the gas-phase Ir(hfac)(CO) + SiH2Cl2 oxidative addition yielding Ir(SiH2Cl)(hfac)Cl(CO) (hfac: hexafluoroacetylacetonate) was studied in ωB97X-D3(BJ), where its Hirshfeld charge on Ir in the product equals 0.21 e.